F_O defect in a free-standing SnO monolayer was studied in HSE06 hybrid DFT, where its thermodynamically stable charge state with the Fermi level at mid-gap equals 1 e, its most positive thermodynamically stable charge equals 1 e and its minimum stable charge state equals -1 e.